Relaxed structures from a DFT study of interstitial Ge at the 90° Shockley partial in Si (Fd-3m)

They can include metastable forms and reference structures, such as a clean host or a free molecule. Learned potentials proposed many of the starting structures, and made any amorphous part.

The defect in the dipole's cell (GeSi576), relaxed in r2SCAN:
577
Lattice="18.8433 -18.9121 -0.0004 21.0148 18.9121 -0.0003 0 0 15.3992" pbc="T T T"
Si 16.461 -12.989 0.043
Si 23.086 -12.989 0.045
Si 18.675 -12.2 0.038
Si 25.257 -12.154 0.041
Si 11.931 -9.85 0.029
Si 18.64 -9.84 -0.001
Si 7.477 -6.653 0.047
Si 9.707 -5.787 0.045
Si 31.155 -0.696 0.002
Si 30.708 5.828 0.021
Si 32.951 6.663 0.044
Si 26.255 9.058 0.002
Si 28.493 9.861 0.029
Si 15.175 12.182 0.03
Si 21.763 12.208 0.03
Si 17.368 12.969 0.014
Si 23.976 12.998 0.042
Si 17.296 15.309 0.038
Si 21.013 -16.151 0.093
Si 16.551 -15.35 0.084
Si 9.699 -3.371 0.066
Si 31.823 -2.924 0.071
Si 5.077 -2.746 0.101
Si 38.115 -0.406 0.105
Si 35.918 0.391 0.127
Si 35.353 2.728 0.108
Si 8.648 2.901 0.129
Si 4.345 3.571 0.098
Si 23.883 15.358 0.079
Si 19.466 16.142 0.066
Si 2.499 0.405 0.175
Si 4.752 -0.39 0.252
Si 9.095 0.623 0.529
Ge 33.056 0.618 1.006
Si 11.361 0.632 1.425
Si 28.817 -0.492 1.686
Si 15.738 -0.396 1.696
Si 26.44 -3.561 1.841
Si 13.148 -3.474 1.825
Si 19.89 -3.544 1.839
Si 28.662 -2.853 1.843
Si 15.447 -2.742 1.824
Si 22.123 -2.737 1.837
Si 22.371 -0.385 1.785
Si 17.997 0.395 1.765
Si 24.617 0.41 1.754
Si 18.278 2.744 1.823
Si 24.948 2.753 1.847
Si 11.776 2.914 1.786
Si 20.514 3.549 1.839
Si 13.989 3.599 1.807
Si 14.053 5.938 1.847
Si 15.29 -9.845 1.926
Si 21.948 -9.841 1.922
Si 28.522 -9.791 1.874
Si 17.522 -9.059 1.918
Si 24.144 -9.03 1.916
Si 30.742 -6.781 1.874
Si 17.555 -6.695 1.879
Si 24.164 -6.685 1.882
Si 13.085 -5.855 1.879
Si 19.786 -5.903 1.875
Si 26.369 -5.906 1.865
Si 27.247 3.489 1.857
Si 20.628 5.907 1.873
Si 27.329 5.868 1.896
Si 16.258 6.706 1.868
Si 22.861 6.7 1.885
Si 9.688 6.805 1.865
Si 16.282 9.051 1.905
Si 22.9 9.062 1.918
Si 11.907 9.815 1.873
Si 18.482 9.847 1.915
Si 25.131 9.848 1.931
Si 17.701 -16.145 2.007
Si 19.897 -15.348 2.01
Si 13.079 -13.025 1.982
Si 19.79 -12.993 1.968
Si 15.311 -12.218 1.96
Si 21.987 -12.195 1.964
Si 10.813 -9.027 1.955
Si 10.828 -6.622 1.958
Si 6.322 -5.885 1.978
Si 32.915 -5.95 1.957
Si 32.878 -3.605 2.023
Si 6.253 -3.513 2.014
Si 35.064 -2.857 1.98
Si 8.472 -2.647 2.026
Si 34.877 -0.534 2.02
Si 31.795 2.692 1.957
Si 5.443 2.771 2.033
Si 34.117 3.5 2.011
Si 7.57 3.665 2.041
Si 7.51 5.997 1.971
Si 29.588 6.633 1.955
Si 29.606 9.037 1.955
Si 18.453 12.199 1.951
Si 25.112 12.218 1.962
Si 20.65 12.995 1.962
Si 20.554 15.35 2.001
Si 22.748 16.15 2.013
Si 1.439 -0.4 2.101
Si 39.052 0.409 2.083
Si 5.818 0.424 2.201
Si 30.928 0.402 2.274
Si 8.095 -0.309 2.388
Si 12.375 -0.303 3.42
Si 27.792 0.337 3.634
Si 14.666 0.407 3.597
Si 12.027 -2.645 3.741
Si 19.062 -0.4 3.702
Si 25.573 -0.406 3.711
Si 21.31 0.409 3.719
Si 14.994 2.751 3.724
Si 10.774 3.762 3.737
Si 18.632 -9.849 3.847
Si 25.224 -9.823 3.844
Si 14.166 -9.052 3.847
Si 20.846 -9.055 3.842
Si 27.42 -9.047 3.801
Si 14.196 -6.67 3.808
Si 20.872 -6.698 3.806
Si 27.418 -6.728 3.789
Si 29.638 -6.054 3.786
Si 16.449 -5.904 3.799
Si 23.083 -5.898 3.802
Si 29.641 -3.749 3.775
Si 16.547 -3.541 3.756
Si 23.174 -3.545 3.768
Si 18.806 -2.753 3.761
Si 25.388 -2.758 3.762
Si 28.327 2.663 3.798
Si 21.593 2.759 3.765
Si 17.216 3.54 3.751
Si 23.852 3.552 3.776
Si 17.322 5.897 3.789
Si 23.964 5.914 3.809
Si 10.78 6.067 3.778
Si 12.999 6.743 3.777
Si 19.538 6.696 3.802
Si 26.218 6.682 3.823
Si 13.003 9.063 3.799
Si 19.575 9.053 3.836
Si 15.197 9.842 3.832
Si 21.789 9.847 3.848
Si 21.013 -16.152 3.942
Si 16.543 -15.36 3.918
Si 16.45 -12.999 3.888
Si 23.085 -12.99 3.894
Si 18.666 -12.209 3.885
Si 25.256 -12.156 3.89
Si 11.925 -9.849 3.88
Si 7.478 -6.654 3.897
Si 9.708 -5.788 3.895
Si 9.701 -3.372 3.915
Si 35.335 2.754 3.925
Si 30.669 3.405 3.93
Si 4.345 3.57 3.947
Si 30.7 5.818 3.904
Si 32.94 6.665 3.899
Si 26.254 9.061 3.854
Si 28.493 9.86 3.881
Si 15.167 12.178 3.872
Si 21.763 12.206 3.882
Si 17.353 12.98 3.887
Si 23.977 12.997 3.893
Si 17.272 15.324 3.937
Si 23.884 15.356 3.931
Si 19.435 16.158 3.928
Si 31.762 -2.863 3.959
Si 5.078 -2.747 3.951
Si 37.935 -0.397 3.993
Si 2.505 0.405 4.028
Si 35.659 0.398 4.018
Si 8.649 2.9 3.978
Si 4.757 -0.391 4.103
Si 31.144 -0.633 4.404
Si 9.098 0.623 4.378
Si 11.363 0.632 5.274
Si 28.942 -0.658 5.385
Si 15.737 -0.396 5.55
Si 17.996 0.395 5.622
Si 11.776 2.914 5.636
Si 28.52 -9.792 5.723
Si 30.735 -6.784 5.721
Si 17.554 -6.695 5.73
Si 24.148 -6.707 5.731
Si 13.085 -5.855 5.729
Si 19.785 -5.904 5.727
Si 26.351 -5.946 5.713
Si 26.391 -3.616 5.69
Si 13.149 -3.474 5.675
Si 19.887 -3.546 5.693
Si 28.597 -2.942 5.678
Si 15.447 -2.742 5.676
Si 22.119 -2.741 5.694
Si 22.347 -0.387 5.661
Si 24.579 0.418 5.65
Si 18.277 2.744 5.675
Si 24.937 2.759 5.707
Si 20.513 3.549 5.694
Si 27.234 3.503 5.722
Si 13.989 3.599 5.657
Si 14.052 5.938 5.698
Si 20.628 5.907 5.725
Si 16.257 6.706 5.716
Si 22.86 6.7 5.738
Si 9.687 6.804 5.715
Si 11.904 9.812 5.722
Si 13.089 -13.017 5.823
Si 19.784 -12.998 5.816
Si 15.317 -12.213 5.809
Si 21.981 -12.203 5.813
Si 21.94 -9.851 5.772
Si 15.292 -9.842 5.776
Si 17.523 -9.058 5.768
Si 10.813 -9.024 5.807
Si 24.135 -9.047 5.766
Si 10.828 -6.62 5.809
Si 32.912 -5.972 5.801
Si 6.324 -5.885 5.828
Si 34.989 -2.764 5.849
Si 27.323 5.878 5.752
Si 7.51 5.997 5.821
Si 29.584 6.644 5.818
Si 29.605 9.044 5.812
Si 16.281 9.051 5.752
Si 22.9 9.062 5.77
Si 18.482 9.844 5.766
Si 25.131 9.848 5.783
Si 18.452 12.195 5.804
Si 25.113 12.218 5.813
Si 20.646 13 5.808
Si 20.549 15.357 5.847
Si 17.691 -16.146 5.851
Si 19.89 -15.353 5.856
Si 32.854 -3.638 5.864
Si 6.255 -3.513 5.863
Si 8.474 -2.648 5.876
Si 1.42 -0.401 5.932
Si 39.022 0.407 5.909
Si 31.943 2.681 5.858
Si 5.444 2.771 5.882
Si 34.174 3.523 5.851
Si 7.571 3.665 5.89
Si 22.744 16.152 5.859
Si 34.587 -0.42 5.968
Si 5.824 0.425 6.049
Si 8.099 -0.309 6.237
Si 32.298 0.342 6.16
Si 12.374 -0.303 7.27
Si 28.011 0.309 7.37
Si 14.664 0.407 7.449
Si 25.721 -0.399 7.508
Si 27.422 -6.729 7.641
Si 29.643 -6.054 7.64
Si 29.644 -3.751 7.615
Si 16.546 -3.541 7.609
Si 23.189 -3.534 7.622
Si 18.805 -2.753 7.616
Si 25.408 -2.745 7.608
Si 12.027 -2.645 7.591
Si 19.057 -0.4 7.564
Si 21.303 0.409 7.59
Si 28.384 2.657 7.617
Si 14.992 2.751 7.575
Si 21.592 2.759 7.621
Si 17.213 3.54 7.601
Si 23.851 3.553 7.636
Si 10.774 3.764 7.587
Si 17.321 5.896 7.637
Si 10.78 6.069 7.628
Si 12.998 6.746 7.628
Si 13.001 9.067 7.649
Si 16.457 -12.991 7.739
Si 23.085 -12.991 7.744
Si 18.672 -12.204 7.735
Si 25.257 -12.156 7.74
Si 11.929 -9.851 7.729
Si 18.637 -9.844 7.698
Si 25.225 -9.824 7.695
Si 14.168 -9.051 7.698
Si 20.851 -9.05 7.692
Si 27.422 -9.048 7.653
Si 7.478 -6.651 7.749
Si 14.196 -6.669 7.659
Si 20.879 -6.692 7.657
Si 16.449 -5.904 7.651
Si 23.093 -5.89 7.653
Si 9.709 -5.787 7.745
Si 30.714 5.8 7.745
Si 23.963 5.914 7.663
Si 19.537 6.695 7.652
Si 26.218 6.683 7.68
Si 32.948 6.662 7.746
Si 19.575 9.052 7.686
Si 26.254 9.062 7.707
Si 15.199 9.839 7.68
Si 21.788 9.85 7.696
Si 28.493 9.865 7.735
Si 15.17 12.173 7.719
Si 21.762 12.21 7.728
Si 17.347 12.999 7.725
Si 23.976 12.999 7.74
Si 21.011 -16.151 7.787
Si 16.557 -15.351 7.772
Si 9.701 -3.372 7.765
Si 31.773 -2.878 7.802
Si 5.078 -2.746 7.797
Si 37.953 -0.395 7.834
Si 35.358 2.758 7.782
Si 8.649 2.902 7.828
Si 30.721 3.384 7.761
Si 4.344 3.569 7.795
Si 17.253 15.352 7.766
Si 23.884 15.358 7.777
Si 19.43 16.16 7.773
Si 4.754 -0.39 7.942
Si 2.5 0.405 7.86
Si 35.69 0.399 7.863
Si 31.333 -0.596 8.19
Si 9.101 0.625 8.226
Si 11.364 0.634 9.124
Si 29.088 -0.607 9.203
Si 15.731 -0.396 9.403
Si 26.436 -3.578 9.535
Si 13.147 -3.474 9.526
Si 19.897 -3.541 9.544
Si 28.653 -2.891 9.518
Si 15.445 -2.742 9.527
Si 22.132 -2.736 9.545
Si 22.413 -0.387 9.494
Si 17.987 0.397 9.477
Si 24.682 0.401 9.465
Si 18.273 2.746 9.526
Si 24.969 2.749 9.546
Si 11.775 2.916 9.486
Si 20.508 3.55 9.544
Si 13.988 3.602 9.508
Si 14.051 5.941 9.549
Si 15.296 -9.838 9.627
Si 21.949 -9.841 9.622
Si 28.521 -9.792 9.576
Si 17.527 -9.054 9.618
Si 24.144 -9.033 9.615
Si 30.738 -6.78 9.576
Si 17.558 -6.692 9.581
Si 24.166 -6.689 9.581
Si 13.085 -5.855 9.58
Si 19.791 -5.9 9.578
Si 26.372 -5.917 9.563
Si 27.273 3.477 9.556
Si 20.626 5.907 9.574
Si 27.337 5.86 9.595
Si 16.258 6.705 9.565
Si 22.857 6.703 9.587
Si 9.687 6.804 9.566
Si 16.283 9.047 9.599
Si 22.899 9.065 9.617
Si 11.904 9.816 9.575
Si 18.48 9.85 9.61
Si 25.129 9.852 9.631
Si 18.45 12.204 9.643
Si 17.704 -16.141 9.702
Si 19.9 -15.346 9.705
Si 13.096 -13.015 9.674
Si 19.791 -12.991 9.666
Si 15.323 -12.209 9.66
Si 21.988 -12.195 9.662
Si 10.816 -9.027 9.657
Si 10.829 -6.622 9.659
Si 32.922 -5.981 9.651
Si 6.323 -5.88 9.676
Si 32.869 -3.651 9.705
Si 6.255 -3.51 9.71
Si 35.003 -2.765 9.7
Si 8.474 -2.647 9.724
Si 39.052 0.413 9.741
Si 31.969 2.658 9.708
Si 5.442 2.772 9.731
Si 34.188 3.526 9.701
Si 7.569 3.666 9.74
Si 7.51 5.997 9.671
Si 29.595 6.633 9.659
Si 29.61 9.037 9.657
Si 25.112 12.221 9.66
Si 20.648 13 9.655
Si 20.551 15.355 9.689
Si 22.747 16.152 9.705
Si 1.439 -0.399 9.773
Si 34.667 -0.413 9.827
Si 5.825 0.426 9.89
Si 32.396 0.322 10.024
Si 8.099 -0.308 10.082
Si 12.368 -0.302 11.121
Si 28.116 0.287 11.255
Si 14.658 0.408 11.299
Si 12.025 -2.645 11.442
Si 19.076 -0.399 11.402
Si 25.79 -0.394 11.361
Si 21.332 0.407 11.416
Si 14.991 2.752 11.425
Si 10.773 3.763 11.437
Si 18.642 -9.838 11.548
Si 25.229 -9.817 11.545
Si 14.171 -9.048 11.548
Si 20.857 -9.044 11.542
Si 27.425 -9.038 11.503
Si 14.198 -6.668 11.509
Si 20.887 -6.686 11.506
Si 27.429 -6.716 11.492
Si 29.647 -6.032 11.492
Si 16.452 -5.902 11.5
Si 23.102 -5.881 11.502
Si 29.656 -3.724 11.472
Si 16.549 -3.539 11.458
Si 23.21 -3.525 11.47
Si 18.809 -2.75 11.463
Si 25.436 -2.733 11.458
Si 28.405 2.648 11.47
Si 21.599 2.759 11.462
Si 17.211 3.543 11.453
Si 23.859 3.549 11.468
Si 17.319 5.9 11.489
Si 23.966 5.912 11.505
Si 10.779 6.068 11.479
Si 12.997 6.748 11.479
Si 19.536 6.696 11.499
Si 26.22 6.681 11.516
Si 13.001 9.069 11.502
Si 19.575 9.051 11.529
Si 15.203 9.831 11.529
Si 21.788 9.848 11.544
Si 21.014 -16.148 11.64
Si 16.571 -15.344 11.624
Si 16.465 -12.985 11.59
Si 23.088 -12.986 11.594
Si 18.679 -12.198 11.586
Si 25.259 -12.151 11.59
Si 11.933 -9.851 11.58
Si 7.476 -6.649 11.595
Si 9.708 -5.787 11.594
Si 9.699 -3.371 11.615
Si 31.798 -2.882 11.639
Si 5.081 -2.746 11.646
Si 35.378 2.762 11.631
Si 30.736 3.385 11.598
Si 4.346 3.573 11.646
Si 30.723 5.801 11.589
Si 32.956 6.662 11.597
Si 26.254 9.061 11.55
Si 28.492 9.867 11.576
Si 15.179 12.161 11.565
Si 21.764 12.207 11.574
Si 17.355 12.991 11.573
Si 23.978 12.998 11.589
Si 17.269 15.342 11.61
Si 23.888 15.357 11.623
Si 19.444 16.155 11.62
Si 38.019 -0.393 11.673
Si 2.522 0.41 11.699
Si 35.786 0.414 11.691
Si 8.647 2.901 11.678
Si 4.767 -0.388 11.787
Si 31.415 -0.597 12.021
Si 9.092 0.623 12.079
Si 11.357 0.632 12.976
Si 29.176 -0.584 13.165
Si 15.736 -0.395 13.246
Si 22.415 -0.385 13.333
Si 17.995 0.397 13.314
Si 24.681 0.405 13.293
Si 11.774 2.914 13.337
Si 28.522 -9.788 13.425
Si 30.737 -6.766 13.431
Si 17.561 -6.69 13.43
Si 24.172 -6.681 13.431
Si 13.085 -5.854 13.429
Si 19.793 -5.898 13.426
Si 26.378 -5.903 13.415
Si 26.455 -3.561 13.392
Si 13.147 -3.473 13.375
Si 19.901 -3.539 13.39
Si 28.678 -2.869 13.391
Si 15.445 -2.741 13.374
Si 22.138 -2.734 13.389
Si 18.278 2.746 13.372
Si 24.96 2.753 13.386
Si 27.254 3.492 13.382
Si 13.987 3.6 13.358
Si 20.514 3.55 13.388
Si 14.051 5.939 13.398
Si 20.628 5.908 13.422
Si 27.332 5.871 13.435
Si 16.256 6.708 13.42
Si 22.861 6.7 13.434
Si 9.687 6.807 13.416
Si 11.903 9.826 13.426
Si 13.105 -13.018 13.527
Si 19.793 -12.988 13.518
Si 15.328 -12.206 13.511
Si 21.99 -12.191 13.513
Si 15.298 -9.836 13.477
Si 21.952 -9.837 13.472
Si 17.529 -9.052 13.468
Si 10.815 -9.025 13.504
Si 24.148 -9.027 13.466
Si 10.829 -6.62 13.507
Si 32.932 -5.992 13.494
Si 6.322 -5.884 13.527
Si 32.891 -3.668 13.535
Si 35.025 -2.775 13.542
Si 31.976 2.68 13.547
Si 7.51 5.998 13.521
Si 29.588 6.649 13.491
Si 29.606 9.047 13.499
Si 16.282 9.053 13.456
Si 22.899 9.063 13.467
Si 18.485 9.84 13.458
Si 25.131 9.848 13.48
Si 18.46 12.187 13.485
Si 25.111 12.219 13.511
Si 20.654 12.993 13.503
Si 20.565 15.346 13.534
Si 17.704 -16.138 13.56
Si 19.9 -15.343 13.56
Si 6.252 -3.511 13.562
Si 8.471 -2.647 13.575
Si 1.476 -0.397 13.615
Si 34.795 -0.411 13.64
Si 39.111 0.423 13.575
Si 5.442 2.772 13.582
Si 34.203 3.521 13.558
Si 7.57 3.666 13.591
Si 22.756 16.15 13.552
Si 5.814 0.425 13.748
Si 32.558 0.375 13.803
Si 8.092 -0.309 13.937
Si 12.372 -0.303 14.97
Si 28.016 0.345 15.07
Si 14.663 0.407 15.146
Si 19.069 -0.4 15.244
Si 25.725 -0.378 15.225
Si 27.42 -6.722 15.343
Si 16.45 -5.903 15.348
Si 29.665 -3.731 15.336
Si 16.548 -3.54 15.305
Si 23.204 -3.525 15.319
Si 18.807 -2.751 15.308
Si 25.426 -2.726 15.307
Si 12.025 -2.645 15.291
Si 21.321 0.408 15.254
Si 28.353 2.685 15.31
Si 14.993 2.751 15.273
Si 21.599 2.759 15.31
Si 17.215 3.541 15.3
Si 23.859 3.548 15.318
Si 10.773 3.763 15.287
Si 17.322 5.898 15.338
Si 10.78 6.069 15.328
Si 12.999 6.746 15.327
Si 13.003 9.067 15.348
Si 25.226 -9.82 15.395
Si 14.169 -9.049 15.396
Si 20.855 -9.045 15.392
Si 27.421 -9.042 15.353
Si 14.197 -6.668 15.358
Si 20.885 -6.687 15.355
Si 29.635 -6.038 15.354
Si 23.099 -5.881 15.351
Si 30.671 3.426 15.393
Si 23.966 5.91 15.355
Si 19.538 6.697 15.351
Si 26.221 6.677 15.368
Si 19.575 9.054 15.384
Si 15.199 9.845 15.387
Si 21.789 9.848 15.396
